Calculated properties

- NaAgCl2 [Pmmm], 3 + 3 superlattice: PBEsol mean distance from Ag to its 6 nearest neighbours 2.737 Å